1. F-terminated bixbyite Y$_2$O$_3$(111) (fluorinated, 3.1 bridging F nm⁻²) with an additional 4.1 HF nm⁻² adsorbed, 1.94 nm² cell: r2SCAN+rVV10 (remark: a rebuilt layer, which a real surface needn't reach; from a provisional projection) initial-state average ICOHP of the back bonds to Y left unbroken, for surface O that gains 1 added H neighbors -4.34 eV, mean ICOHP per intact O–Y back bond in the modified surface, surface O carrying 1 added H -2.58 eV